interstitial H near the Al2SiO5/GaN(0001) interface, depth 2.8 Å in amorphous Al2SiO5 from interface 2 (N-polar (000-1) GaN/a-Al2SiO5), q = +1: bonded to 1 O, q = -1: bonded to 1 Al / HISS (remark: one site in one model; not converged with the cell's size; its depth differs with its charge; the same calculation in HSE06 missed its lab check) / Fermi level position above the GaN VBM where the stable charge state changes between +1 and -1: 3.44 eV